Within r2SCAN meta-GGA, americium oxychloride in P4/nmm is found to have a DOS at the Fermi level of 0.33 per eV per atom.
Within r2SCAN meta-GGA, La3Ge2Cl in Immm is found to have a DOS at the Fermi level of 0.18 per eV per atom.
Within r2SCAN meta-GGA, B3 Mg2 Rh5 in P4/mbm is found to have a DOS at the Fermi level of 0.26 per eV per atom.
Pt2 Y3 Zn9 in Immm was studied in r2SCAN meta-GGA, where its DOS at the Fermi level equals 0.41 per eV per atom.
Within r2SCAN meta-GGA, Ga1 Ir2 Sc6 in Immm is found to have a DOS at the Fermi level of 0.92 per eV per atom.
Ir1 Pd1 in Pmmn was studied in r2SCAN meta-GGA, where its DOS at the Fermi level equals 1.12 per eV per atom.
Within r2SCAN meta-GGA, Nb1 Pd3 in P63/mmc is found to have a DOS at the Fermi level of 0.56 per eV per atom.
N4 Sc1 Ti5 in C2/m was studied in r2SCAN meta-GGA, where its DOS at the Fermi level equals 0.40 per eV per atom.